DFT results

Compound & Symmetry & Case & Theory & Remark & Result & experiment \\
\hline
CaGa2As2 & R-3m & (11-20) surface, 4.0 Å film & rev-vdW-DF2 & - & E_vac − E_CBM 3.3 eV & - \\
TiSiC2 & P63mc, #186 & Sb_Ti center, 12.5% Sb & DFT (PBEsol) & doubtful & total spin moment per cell 0.359 μB; largest on-site spin moment 0.046 μB & - \\
HfZrTi4V2Si8 & Cmmm & - & DFT (PBE) & doubtful: the cell and its end members may not have kept one structure & mixing energy relative to ZrTi2VSi4 and HfTi2VSi4 in the Pmmm structure 0.162 meV/atom & - \\
hcp titanium(0001) surface & - & 13.9 Å film & DFT (PBE) & - & surface formation energy 2.0 J/m2 & Ti (P63/mmc): mean surface energy = 1.7 J/m² \\